| Formula | Space group | Case | Functional | IP [eV] | lab value |
|---|---|---|---|---|---|
| In₂GaAs₂Sb(11-20) slab | #156 | 8.6 Å film | DFT (PBEsol) | 4.77 | - |
| HInO₂(100) slab | #31 | 6.6 Å film | DFT (PBEsol) | 6.76 | - |
| NbNO | I41md | (110) surface, 7.0 Å film | DFT-LDA | 6.63 | - |
| NaCl-type BaSe(001) slab | - | 10.0 Å film | r2SCAN+D3(BJ) | 4.39 | BaSe (cubic, Fm-3m): ionisation energy = 4.7 eV (298 K, photoelectric threshold) |